{"formula": "ligand-exchange equilibrium [Al(H2O)6]³⁺ + C3H5O3⁻ ⇄ [Al(C3H5O3)(H2O)4]²⁺ + 2 H2O in aqueous medium", "case": "ligand, in any protonation state: L-lactate", "xc": "PBE0-D3(BJ)/SMD//B3LYP-D4 with 12 explicit outer waters", "remark": "the same calculation in ωB97M-V/SMD missed its lab check; the method's mean absolute error on like measurements is 2.2 log units", "log10 of the association constant at 25 °C": 6.6}
{"formula": "hydroxylated monoclinic HfO2(-111), with 2.3 terminal OH and 2.3 bridging OH per nm²", "case": "O atom (bonded to C, and to Hf of the surface) of intact adsorbed EtCOOH, coverage 0.76 per nm²", "xc": "r2SCAN ΔSCF on r2SCAN+rVV10 geometries", "remark": "not checked against measurements; at best metastable, as a reacted form is lower", "core-level O 1s binding-energy shift (relative to O bonded to C in gaseous EtCOOH) [eV]": -0.60, "initial-state part of the O 1s shift (relative to O bonded to C in gaseous EtCOOH) [eV]": 1.00, "final-state (screening) part of the O 1s shift (relative to O bonded to C in gaseous EtCOOH) [eV]": -1.60}
{"formula": "crystalline InGaZnO4 (R3m) at a substitutional Sn doping level of 3.1×10²¹/cm³ (In-site fraction 25%)", "case": "Ga and Zn on separate crystal planes, periodically arranged neutral dopants, cell fixed to the undoped r2SCAN one, spin-orbit interaction omitted", "xc": "DFT-r2SCAN", "remark": "not checked against measurements", "root-mean-square matrix element for electron scattering by dopants, multiplied by the cell volume, at wavevector transfer 1.12 Å⁻¹ and 2.69 eV from the band edge [eV Å³]": 32}
{"formula": "perovskite CaZrO3", "case": "(111) film at -2% biaxial strain, space group P21/c, pseudocubic axes a ≤ b ≤ c, single domain at 0 K and fixed strain", "xc": "r2SCAN+rVV10 with PBEsol's Born charges and ε∞", "remark": "not checked against measurements", "smallest principal component of the static permittivity tensor": 26.9, "median eigenvalue of the static permittivity tensor εs": 27.3, "ε_static (largest eigenvalue)": 42.0}
{"formula": "amorphous SiO2 with 4.1 OH/nm²", "case": "reaction C2H2N3* + H2O → triazole + OH* at a full inhibitor layer of 1,2,4-triazole (bound by triazole + OH* → C2H2N3* + H2O; 3.4 per nm²), 1.45 nm² surface unit cell, gas-phase pressure of 10 Pa", "xc": "transition-state theory on ωB97M-V//r2SCAN+rVV10", "remark": "r2SCAN+rVV10 missed its lab check on layers' densities and losses; one patch of a glass that a learned potential made; the slab has a lower form", "Ea(from adsorbed state, 250 °C) in the Arrhenius rate law [eV]": 0.32, "log10 of the rate constant from the adsorbed state in s⁻¹ at 250 °C": 10.1, "log10 kr (reverse reaction, kr in s⁻¹) at 250 °C": 4.8, "Ea,des of the gaseous product at 250 °C (Arrhenius) [eV]": 0.59, "lg(k_des/s⁻¹) for gaseous product desorption, T = 250 °C": 11.0, "log10 of the fraction of impinging molecules that react at 250 °C": -2.3}
{"formula": "TiNiSi-type YPdAl", "case": "at the r2SCAN equilibrium geometry, lattice constants ordered b < a < c", "xc": "DFT-PBEsol", "average Fermi velocity [×10⁵ m/s]": 4.57}
{"formula": "Si(nPr)Cl3 adsorbed on Si0.5Ge0.5(100)-(2×1), with one H on each dimer atom", "case": "molecular adsorbate, areal density 0.82 nm⁻²", "xc": "r2SCAN+rVV10", "remark": "one random arrangement of the alloy", "shortest adsorbate-surface Cl(ads)···Ge(surf) contact (non-bonded) [Å]": 3.84}
{"formula": "peroxide defect formed by hole self-trapping (charge state +2) in amorphous In-Ga-Zn-O (In:Ga:Zn = 1:2:1)", "case": "Fermi level at the conduction band minimum, against the perfect film", "xc": "HISS", "remark": "a learned potential made the glass; not checked against measurements, and a related check on crystals missed", "standard deviation over sites at the top of the valence band of the formation energy (charge +2) [eV]": 0.50}
{"formula": "InEt3 adsorbed on hydroxylated wurtzite ZnO(0001), with 5.6 bridging OH per nm²", "case": "coverage 0.92 per nm², reacted: split into InC4H10 (on O) and C2H5 (on Zn), 1 In-C bond opened", "xc": "HSE06-D3//r2SCAN+rVV10", "remark": "not checked against measurements; the slab has an unscreened polarization field; other products may be lower", "energy change on reactive adsorption of the gas-phase molecule (negative if exothermic) [eV]": -2.55}
{"formula": "CuAl2", "sg": "I4/mcm", "case": "free-standing 0.99 nm thick (110) film, 9 atomic layers, both faces Al-terminated and cut 1.35 Å above the next Al layer, with 4.9 O atoms/nm² adsorbed in an ordered layer on the top face, 300 K, current along [001]", "xc": "RPBE on rescaled r2SCAN geometries", "remark": "not checked against measurements", "ballistic conductance per unit width G/W [G₀/nm]": 7.23, "ballistic conductance per unit area [×10¹⁵ S/m²]": 0.555, "ballistic conductance per area normalized to the bulk value": 0.492, "fraction of bulk conductivity at the same constant scattering time": 0.290, "ballistic conductance normalized to the clean-film value in the same crystallographic direction": 0.616}
{"formula": "InGaZnO4 (amorphous, quench rate = 270 K/ps)", "case": "O atom (bonded to 2 In and 2 Ga; 2.70 Å from the defect) at interstitial H (charge -1; as a hydroxyl; nearest metals Ga at 2.5 Å, Zn at 2.6 Å, Zn at 2.7 Å, In at 2.7 Å and Zn at 2.8 Å)", "xc": "LAK on r2SCAN geometries", "remark": "such values missed their lab check; a learned potential made the glass; it may ionize in a larger cell; metals trap two of the electrons, and in HSE06 such forms are almost never as stable as charge +1; includes a lasting rearrangement of the glass", "¹⁷O quadrupolar coupling constant C_Q [MHz]": 4.01}
{"formula": "gas-phase reaction Al(CH3)2F → Al(CH3)2 + F", "xc": "optB88-vdW//PBE0-D3(BJ)", "remark": "not checked against measurements", "ΔH_rxn at 298 K [kJ/mol]": 672.6}
{"formula": "the gas-phase reaction Sc(Me-amd)Cp2 → ScHCp2 + CH3NC(CH3)NCH2", "case": "Me-amd: N,N'-dimethylacetamidinate", "xc": "ωB97M(2)//PBE0-D3(BJ)", "remark": "not checked against measurements", "ΔH_rxn at 298 K [kJ/mol]": 332.7}
{"formula": "(001) surface of SnF4", "case": "ligand transfer F* + SiCl2(CH3)2 → Cl* + SiFCl(CH3)2, which hands Cl to a top Sn atom (originally bonded to 6 F), 1.65 nm^2 surface supercell", "xc": "r2SCAN+rVV10", "remark": "not checked against measurements", "adsorption energy E_ads prior to reaction, with negative values for exothermic adsorption [eV]": -0.40, "overall reaction energy, separated reactants to separated products [eV]": -0.77, "energy of the adsorbed products relative to the separated reactants, before desorption [eV]": -1.25, "ΔE_des of the gaseous product [eV]": 0.48}
{"formula": "elemental silicon (Si)", "case": "technetium interstitial defect (Tc_i), charge 0, spin 1/2, about D2d symmetry, nucleus: Si with 4 Si at 2.36 Å, 6.08 Å from the atom with the most spin, mean of 8 alike", "xc": "r2SCAN on HSE06 geometries", "remark": "sensitive to the k-mesh; the isotropic part lacks core polarization", "isotropic ²⁹Si hyperfine parameter A_iso [MHz]": -4.95, "anisotropic ²⁹Si hyperfine constant b (A∥ = a + 2b) [MHz]": -0.62}
{"formula": "gas-phase reaction InMe2(nBu) → InHMe2 + C4H8", "case": "C4H8: 1-butene", "xc": "CCSD(T)//PBE0-D3(BJ)", "remark": "not checked against measurements", "heat of reaction at 298 K (ΔH, negative if exothermic) [kJ/mol]": 95.1}
{"formula": "amorphous In-Ga-Zn oxide (In:Ga:Zn = 2:2:1)", "case": "O atom (bonded to 3 In at 2.02 to 2.15 Å), defect-free, quenched sample 8", "xc": "r2SCAN with semicore states", "remark": "such values missed their lab check; a learned potential made the glass", "¹⁷O quadrupolar coupling constant C_Q [MHz]": 7.11}
{"formula": "bare W(110) versus amorphous HfO2 with 6.7 OH per nm²", "case": "initial uptake of tetrakis(dimethylamido)hafnium after the inhibitor trimethylamine (100 Pa; a layer with a one-molecule gap in each cell wherever it stays), precursor at 10 Pa", "xc": "transition-state theory on optB88-vdW//r2SCAN+rVV10 (no better than guessing on published processes)", "remark": "r2SCAN+rVV10 missed its lab check on sticking probabilities; first steps on ideal surfaces, not a film's selectivity; one patch of a glass that a learned potential made; this approach missed its lab check on selectivity", "log10(R_W(110)/R_HfO2) for uptake at 150 °C": -12.1, "log10(R_W(110)/R_HfO2) for uptake at 250 °C": -11.8, "log10(R_W(110)/R_HfO2) for uptake at 350 °C": -11.6}
{"formula": "(0001)-oriented AlN whose top aluminum layer is 75% OH-capped and 25% H2O-capped", "case": "etch step *Al + *OH + HF(g) + NH3(g) → *Al-F + H2O(g) + NH3(g) (HF turning OH into H2O, with NH3 as the proton's relay), supercell cross-section 1.00 nm²", "xc": "transition-state theory on RPBE//r2SCAN+rVV10", "remark": "not checked against measurements; a barrierless path may exist; a higher saddle may lie on the way; other bonds change too; the polar slab has an unscreened field; the products lie above the transition state; the saddle covers only a later part of the step; the surface is metastable, as it has a lower form", "log10 of the first-order rate constant (s⁻¹) for crossing the barrier from the path's starting structure at 25 °C": -2.2, "log10 of the first-order rate constant (s⁻¹) for crossing the barrier from the path's starting structure at 250 °C": 4.5, "log10 of the first-order rate constant (s⁻¹) for crossing the barrier from the path's starting structure at 600 °C": 8.1}
{"formula": "bilayer of H-WSTe (Te-W-S from the bottom) on WSe2 in AbA BcB stacking", "case": "stacking listed bottom to top, anions in uppercase, layers strained to a common in-plane lattice constant", "xc": "rev-vdW-DF2", "remark": "not checked against measurements; sensitive to the choice of valence shells", "vertical distance between the nearest atomic planes of adjacent layers [Å]": 3.414}
{"formula": "the reaction SiH2I* → SiHI* + H* on Si-terminated NbSi2(10-12)", "xc": "rev-vdW-DF2", "remark": "not checked against measurements; a bond is so stretched that an adsorbate may be little more than its pieces", "energy of reaction with all species adsorbed separately [eV]": -0.18}
{"formula": "Cl⁺ fragment ion production via e⁻ + AlCl(SH) → Al(SH) + Cl⁺ + 2e⁻ in the gas phase", "xc": "B2GP-PLYP-D3(BJ)//ωB97X-D3(BJ)", "remark": "not checked against measurements", "thermodynamic energy threshold E_thr at 0 K [eV]": 16.19}
{"formula": "a-Si3N4 with 4.3 NH2/nm² and 4.3 NH/nm²", "case": "etch step (*N)2Si(OH)2 + H2O(g) → (*N)Si(OH)3 + *NH (H2O breaking the Si-N back bond; once the site has reacted with 1 H2O), Si center, neighbors before reaction O (1.63 Å), O (1.66 Å), N (1.75 Å) and N (1.79 Å), scission of the 1.75 Å bond, 1.16 nm² cell", "xc": "r2SCAN+rVV10", "remark": "one patch of a glass that a learned potential made; one site of one small amorphous model; the surface is metastable, as it has a lower form", "position of the slab's highest filled level prior to reaction, with the vacuum level set to zero [eV]": -4.94, "position of the slab's lowest empty level prior to reaction, with the vacuum level set to zero [eV]": -1.01, "transition-state shift in the cell's outward dipole moment, referenced to the surface before the step [e Å]": -0.07, "partial atomic charge (Hirshfeld) of the reacting Si in the transition structure [e]": 0.51}
{"formula": "gallium mononitride (GaN)", "sg": "P63mc", "case": "Zr substituting for Ga at the I2 intrinsic stacking fault on (0001), q = +1", "xc": "HSE06 on r2SCAN geometries", "remark": "not checked against measurements", "dopant segregation energy at the site closest to the fault plane, taken from the side of the polar fault with the lower dopant energy, negative values meaning segregation is favored [eV]": 0.228, "dopant segregation energy at the most favorable site near the fault, taken from the side of the polar fault with the lower dopant energy, negative values meaning segregation is favored [eV]": 0.002}